{"compound": "RuAl", "space_group": "Pm-3m", "system": "P on Al's site near Al on Ru's site", "method": "DFT (r2SCAN)", "Δr(P, nearest ideal Al site) [Å]": 0.24}